Computed values

Ge2Sn4S4TeSe (Cm) by DFT (r2SCAN) -> average distance between Ge and its 6 nearest neighbours 2.890 Å
Mg2SnGe2O8 (C2/m) by hybrid DFT (HSE06) -> average distance between Ge and its 6 nearest neighbours 1.911 Å, average distance between Sn and its 6 nearest neighbours 2.047 Å